## Ru (ruthenium metal) [P6₃/mmc, no. 194], substitutional-interstitial Ta-N pair (Ta on the Ru site), separated by 3.63 Å, 2 host atoms adjacent to both, 6 Ru around N, 96-site supercell
PBEsol on rescaled r2SCAN geometries results
remark: not checked against measurements
binding energy (positive for attraction): 0.084 eV

## Ir monomer on Al(110)
RPBE results
remark: the same calculation in r2SCAN+rVV10 missed its lab check on metal adatoms; the adatom is metastable, as it's lower once it enters or rearranges the surface
atomic adsorption energy with respect to the isolated atom (negative means binding): -7.681 eV

## HfO₂ (hafnia), primary O recoil, monoclinic baddeleyite, a < b < c, β = 99°, PKA coordinated by 3 Hf, 192-atom supercell at 0 K, recoil direction about 3° from [001] and 69° from the direction to a bonded neighbor, impact parameter 1.0 Å to the O atom 2.6 Å ahead, single trajectory at a PKA energy of 24.8 eV
r2SCAN molecular dynamics results
remark: may be off, as a trajectory didn't conserve energy well
PKA kinetic energy at t = 2.6 fs: 23.87 eV
PKA kinetic energy at t = 3.91 fs: 22.90 eV
PKA kinetic energy at t = 5.9 fs: 20.90 eV
PKA kinetic energy at t = 8.67 fs: 17.57 eV
PKA kinetic energy at t = 12.44 fs: 14.55 eV
PKA kinetic energy at t = 18.43 fs: 7.55 eV

## amorphous phase of GeSe, one He atom, one amorphous cell, at the diffusion path's bottleneck, nearest atom 2.15 Å from its center in the gas-free matrix, minimum penetrant–matrix distance He–Se 2.60 Å
PBE0-D3(BJ) on r2SCAN+rVV10 geometries results
remark: not checked against measurements; a learned potential made the glass
Ea for permeation (highest transition state on the easiest route through the glass vs. the free gas): 0.53 eV
diffusion barrier (highest point on the lowest-barrier path through the glass, relative to the lowest-energy site): 0.57 eV

## HfZrO4 [Cmmm], Ag on Hf's site
DD-RSH-CAM results
remark: less sure for a partly filled d or f shell
transition level (+1/-1) above Ev: 1.25 eV
transition level (+1/-1) below Ec: 5.27 eV
double acceptor level (-1/-2) above Ev: 2.16 eV
double acceptor level (-1/-2) below Ec: 4.36 eV
triple acceptor level (-2/-3) above Ev: 3.10 eV
triple acceptor level (-2/-3) below Ec: 3.42 eV

## F-doped amorphous Ga-Zn-O (one F_O, Ga:Zn = 2:1), at an O site with original bond lengths of 1.80 and 1.84 Å (Ga–O) and 2.13 Å (Zn–O)
HISS results
remark: a learned potential made the glass; not checked against measurements; one site in one model
Fermi level, counted upwards from the conduction band minimum, at which the ion takes two electrons and parts into a neutral O vacancy and a distant ion (charge +1): -0.48 eV

## monoclinic zirconium dioxide, N_O-Fᵢ complex, charge -1, spin 1/2, on the O site with 3 Zr at a mean 2.09 Å, about C1 symmetry, nucleus: N with 3 Zr at 2.12 to 2.18 Å and 1 F at 2.16 Å, part of the defect and with the most spin
DD-PBE0 on HSE06 geometries results
remark: this charge is never the stable one
¹⁴N isotropic hyperfine coupling constant: 24.3 MHz
axial part b of the ¹⁴N hyperfine interaction (A∥ = a_iso + 2b): 37.0 MHz
¹⁴N NQCC: 5.28 MHz
spin density integrated over the atom's Voronoi cell: 0.791 electrons

## OH adsorbed on Si-terminated RhSi(011) (MnP type, axes b < a < c) carrying 12.6 preadsorbed Si per nm², surface cell area 1.58 nm²
rev-vdW-DF2 results
remark: the surface itself rearranges; the layer rearranges into a higher form than its reference, and a lower one may exist; the search may have missed a lower arrangement of the layer
net QTAIM charge on the adsorbate: -0.84 e
work-function difference between the surface with and without the adsorbate: 0.01 eV
ω_max of the adsorbate (harmonic): 3538 cm⁻¹

## corundum (aluminum oxide), Ge_Al-Vac_Al complex, minimum-energy configuration at every charge state
DD-r2SCAN results
remark: not checked against measurements
double acceptor level (-1/-2) above Ev: 2.66 eV
d(ET − EV)/dp, -1/-2 level: 4 meV/GPa
∂(E_CBM − ε(-1/-2))/∂P: 46 meV/GPa

## 4H-silicon carbide, S_C defect, 4H polytype, charge +1, spin 1/2, on the hexagonal site of C, about Cs symmetry, nucleus: Si with 3 C at 1.84 Å and 1 S at 2.31 Å, with the most spin
HSE results
spin density integrated over the atom's Voronoi cell: 0.236 electrons
s contribution to the site's PAW-sphere spin magnetisation: 0.008 electrons
PAW-sphere p spin population of the atom: 0.088 electrons
d contribution to the site's PAW-sphere spin magnetisation: 0.016 electrons

## NiF₂(110), reaction Ni(Me2amd)* + F* → Ni vacancy + NiF(Me2amd)(g) (Me2amd = N,N'-dimethylacetamidinate) at a top Ni atom (originally bonded to 5 F), 1.20 nm² surface cell
ωB97M-V//r2SCAN+rVV10 results
remark: not checked against measurements
E_des of the etch product: 6.10 eV

## amorphous SiO₂ surface with 4.1 OH groups per nm², band of the bend of OH bonded to Si (mixed with the Si-O stretch of OH bonded to Si; motion of the slab's own bonds; the 3rd highest in wavenumber of 3 such; 3 modes per cell), cell area 1.5 nm²
GGA-PBEsol results
remark: not checked against measurements; one small patch, and a learned potential made the glass; less sure, as it couples to atoms that were held; rough, from few k-points
IR band intensity per simulation cell (sum over both field directions parallel to the surface): 750 km/mol